Simulation summary

HSE06 on r2SCAN geometries predicts that an In atom (neighbours O at 2.06, 2.15, 2.20, 2.22, 2.23 and 2.23 Å; nearest metal Zn at 3.07 Å; 5.24 Å from the defect) at an O vacancy holding one H (charge 0; as H on metal; the missing O was bonded to 2 In and 1 Zn; nearest metals Zn at 1.9 Å, In at 2.2 Å, In at 2.2 Å, In at 3.2 Å and Zn at 3.2 Å) in a-InGaZnO4 at a low density of 5.53 g/cm³ (remark: a learned potential made the glass; it may ionize in a larger cell; this form is never the stable one in HSE06) has a s-like net spin within the atom's PAW radius of 0.002 electrons, an on-site p spin magnetisation within the PAW radius of 0.000 electrons and a nd↑ − nd↓ in the atom's PAW sphere of 0.001 electrons.